Computed values

## Nb0.75V1.25O5 (C2/c), chemically disordered alloy
r²SCAN results
mixing energy: 12.8 meV/atom
interaction parameter: 0.191 eV per shared site
density: 4.63 g/cm³
volume above Vegard's law: 0.5 %

## MoS1.486Se0.514 (R3m), random alloy
r²SCAN+rVV10 results
mixing energy: 1.7 meV/atom
interaction parameter: 0.013 eV per shared site
density: 5.43 g/cm³
volume above Vegard's law: 0.6 %

## Bi2Te2.267Se0.733 (R-3m), chemically disordered alloy
r²SCAN+rVV10 results
mixing energy: 8.6 meV/atom
interaction parameter: 0.077 eV per shared site
density: 7.55 g/cm³
volume above Vegard's law: 0.4 %

## CaMo0.25Fe0.75O3 (Pnma), random alloy
r²SCAN+U results
mixing energy: -105.4 meV/atom
interaction parameter: -2.809 eV per shared site
density: 4.52 g/cm³
volume above Vegard's law: 2.5 %

## Co0.5Ni0.5TiO3 (R-3), chemically disordered alloy
r²SCAN+U results
mixing energy: 1.0 meV/atom
interaction parameter: 0.021 eV per shared site
net spin moment: 0.00 μB/atom
density: 5.02 g/cm³
volume above Vegard's law: 0.0 %

## SrSn0.25Zr0.75O3 (Pnma), chemically disordered alloy
r²SCAN results
mixing energy: -5.5 meV/atom
interaction parameter: -0.146 eV per shared site
density: 5.65 g/cm³
volume above Vegard's law: 0.0 %

## Al0.25V1.75O3 (C2/c), chemically disordered alloy
r²SCAN+U results
mixing energy: 16.0 meV/atom
interaction parameter: 0.365 eV per shared site
density: 4.80 g/cm³
volume above Vegard's law: 0.2 %

## Au0.746Pd0.254 (Fm-3m), chemically disordered alloy
r²SCAN results
mixing energy: -75.1 meV/atom
interaction parameter: -0.397 eV per shared site
net spin moment: 0.00 μB/atom
density: 17.18 g/cm³
volume above Vegard's law: -0.2 %

## Zn0.5Co0.5PtF6 (R-3), chemically disordered alloy
r²SCAN+U results
mixing energy: 0.1 meV/atom
interaction parameter: 0.003 eV per shared site
net spin moment: 0.19 μB/atom
density: 6.26 g/cm³
volume above Vegard's law: 0.0 %

## Ni0.031Sr0.969O (Fm-3m), chemically disordered alloy
r²SCAN results
mixing energy: 22.3 meV/atom
interaction parameter: 1.474 eV per shared site
net spin moment: 0.03 μB/atom
density: 4.99 g/cm³
volume above Vegard's law: 1.3 %

## V0.75Rh0.25O2 (Pmma), random alloy
r²SCAN+U results
remark: The cell didn't keep the structure that is given, since the atoms of one kind of site moved 0.17 Å together, so its values are those of a distorted form
mixing energy: 2.7 meV/atom
interaction parameter: 0.043 eV per shared site
net spin moment: 0.25 μB/atom
density: 5.30 g/cm³
volume above Vegard's law: 0.2 %

## GaSb0.067N0.933 (F-43m), chemically disordered alloy
r²SCAN results
mixing energy: 161.6 meV/atom
interaction parameter: 5.193 eV per shared site
density: 6.19 g/cm³
volume above Vegard's law: -0.1 %

## Ba0.905Sr0.095TiO3 (Pm-3m), chemically disordered alloy
r²SCAN results
remark: The cell didn't keep the structure that is given, since the atoms of one kind of site moved 0.14 Å together, so its values are those of a distorted form
mixing energy: -6.0 meV/atom
interaction parameter: -0.350 eV per shared site
density: 5.87 g/cm³
volume above Vegard's law: 2.0 %

## MgVCrO4 (I4_1/a), chemically disordered alloy
r²SCAN+U results
mixing energy: 5.3 meV/atom
interaction parameter: 0.075 eV per shared site
net spin moment: 0.00 μB/atom
density: 4.30 g/cm³
volume above Vegard's law: 0.1 %

## C0.027Ge0.973 (Fd-3m), chemically disordered alloy
r²SCAN results
mixing energy: 63.2 meV/atom
interaction parameter: 2.381 eV per shared site
density: 5.33 g/cm³
volume above Vegard's law: 0.0 %

## Au0.25W0.75 (Im-3m), chemically disordered alloy
r²SCAN results
mixing energy: 344.1 meV/atom
interaction parameter: 1.835 eV per shared site
density: 19.1 g/cm³
volume above Vegard's law: -0.3 %

## MnIr0.5Al0.5 (P4/mmm), chemically disordered alloy
r²SCAN results
mixing energy: -44.6 meV/atom
interaction parameter: -0.357 eV per shared site
net spin moment: 0.00 μB/atom
density: 9.82 g/cm³
volume above Vegard's law: 1.4 %

## BaCo0.75Ni0.25O3 (P6_3/mmc), chemically disordered alloy
r²SCAN+U results
mixing energy: -0.2 meV/atom
interaction parameter: -0.006 eV per shared site
net spin moment: 0.15 μB/atom
density: 6.10 g/cm³
volume above Vegard's law: 0.5 %

## LuNi0.5Mn0.5O3 (Pnma), random alloy
r²SCAN+U results
mixing energy: -56.1 meV/atom
interaction parameter: -1.123 eV per shared site
net spin moment: 0.50 μB/atom
density: 8.80 g/cm³
volume above Vegard's law: -0.9 %

## Ta0.75Nb0.25B2 (P6/mmm), chemically disordered alloy
r²SCAN results
mixing energy: -2.6 meV/atom
interaction parameter: -0.041 eV per shared site
density: 10.93 g/cm³
volume above Vegard's law: 0.0 %

## Ag0.25Cu0.75AlSe2 (I-42d), chemically disordered alloy
r²SCAN results
mixing energy: 7.2 meV/atom
interaction parameter: 0.154 eV per shared site
density: 4.83 g/cm³
volume above Vegard's law: -0.1 %

## ScGa0.5Si0.5 (Cmcm), chemically disordered alloy
r²SCAN results
mixing energy: -5.4 meV/atom
interaction parameter: -0.043 eV per shared site
net spin moment: 0.00 μB/atom
density: 4.10 g/cm³
volume above Vegard's law: 0.0 %

## Y5Si0.75Sn2.25 (P6_3/mcm), chemically disordered alloy
r²SCAN results
mixing energy: 12.4 meV/atom
interaction parameter: 0.176 eV per shared site
net spin moment: 0.05 μB/atom
density: 5.50 g/cm³
volume above Vegard's law: 0.1 %

## YBiIr2O7 (Fd-3m), chemically disordered alloy
r²SCAN results
mixing energy: -7.5 meV/atom
interaction parameter: -0.165 eV per shared site
net spin moment: 0.02 μB/atom
density: 9.84 g/cm³
volume above Vegard's law: -0.4 %

## Ir0.381Pt0.619S2 (P-3m1), chemically disordered alloy
r²SCAN+rVV10 results
mixing energy: -5.7 meV/atom
interaction parameter: -0.073 eV per shared site
net spin moment: 0.00 μB/atom
density: 8.16 g/cm³
volume above Vegard's law: -3.2 %

## Cr1.5Ti0.5GeC (P6_3/mmc), chemically disordered alloy
r²SCAN results
mixing energy: 5.0 meV/atom
interaction parameter: 0.053 eV per shared site
density: 6.35 g/cm³
volume above Vegard's law: -0.5 %

## LaPt0.5Cu0.5Ge2 (Cmcm), chemically disordered alloy
r²SCAN results
mixing energy: 4.9 meV/atom
interaction parameter: 0.079 eV per shared site
density: 8.31 g/cm³
volume above Vegard's law: 0.0 %

## Sr4Hf2.286Ti0.714O10 (I4/mmm), chemically disordered alloy
r²SCAN results
mixing energy: -2.8 meV/atom
interaction parameter: -0.086 eV per shared site
density: 6.67 g/cm³
volume above Vegard's law: -0.5 %

## Rh0.125In0.875N (P6_3mc), chemically disordered alloy
r²SCAN results
mixing energy: 115.3 meV/atom
interaction parameter: 2.109 eV per shared site
net spin moment: 0.05 μB/atom
density: 6.92 g/cm³
volume above Vegard's law: 1.2 %

## GdCr0.25V0.75O3 (Pnma), chemically disordered alloy
r²SCAN+U results
mixing energy: 1.4 meV/atom
interaction parameter: 0.038 eV per shared site
net spin moment: 0.95 μB/atom
density: 7.44 g/cm³
volume above Vegard's law: 0.0 %

## Y0.933Ru0.067N (Fm-3m), random alloy
r²SCAN results
mixing energy: 2.9 meV/atom
interaction parameter: 0.092 eV per shared site
net spin moment: 0.03 μB/atom
density: 6.04 g/cm³
volume above Vegard's law: -0.4 %

## Pb0.619Ba0.381TiO3 (P4mm), chemically disordered alloy
r²SCAN results
mixing energy: 3.9 meV/atom
interaction parameter: 0.082 eV per shared site
density: 7.05 g/cm³
volume above Vegard's law: -1.0 %